When La2Ir5B4 (space group Fmmm) is calculated with GGA-PBE, the G is 110.6 GPa and the modulus of elasticity is 281 GPa.

When KBe4AsSe3 (space group Amm2) is calculated with rev-vdW-DF2, the formation enthalpy is -0.68 eV/atom.

We ran r2SCAN+rVV10 on Mg2ZrI6 (space group P3m1) and found that its ρ is 5.06 g/cm³, its energy relative to the most stable decomposition products is 39 meV/atom and its E_coh is 3.16 eV/atom.

We ran r²SCAN on Ca (space group P6/mmm) and found that its formation enthalpy is 0.05 eV/atom.

We ran r²SCAN on CsNiTaSe3 (space group Cmcm) (NSP calculation) and found that its bulk elastic modulus is 45 GPa.

We ran r2SCAN+rVV10 on BaTaO2(OH)3 (space group P1) and found that its G is 47 GPa and its modulus of elasticity is 116 GPa.

When Li2Ni3F8 (space group Pmna) is calculated with r2SCAN+U (remark: the magnetic order is undecided), the net spin moment is 0.00 μB per atom.

We ran GGA-PBE on NbO2 (space group P2_1/c) and found that its ρ is 6.32 g/cm³, its energy relative to the most stable decomposition products is 68 meV/atom, its E_coh is 6.88 eV/atom and its density of states at the Fermi energy is 0.24 per eV per atom. Experimentally, NbO2 (tetragonal, I41/a) has a density of 5.9 g/cm³ (theoretical density) and a cohesive energy of 6.9272 eV per atom (0 K).

When Li7Si2 (space group P-3m1) is calculated with HSE, the ρ is 1.33 g/cm³. When Li7Si2 (Pbam) is measured, the density is 1.292 g/cm³.

We ran r²SCAN on TiVO4 (space group Pnc2) and found that its ρ is 4.54 g/cm³, its energy relative to the most stable decomposition products is 35 meV/atom and its E_coh is 6.39 eV/atom.

We ran GGA-PBE on ZrBeB (space group P-6m2) and found that its ρ is 5.24 g/cm³, its E_coh is 5.99 eV/atom and its density of states at the Fermi energy is 0.38 per eV per atom.

When Cs2NaLaP2 (space group P-4m2) is calculated with r²SCAN, the ρ is 3.90 g/cm³, the energy relative to the most stable decomposition products is -23 meV/atom and the E_coh is 3.06 eV/atom.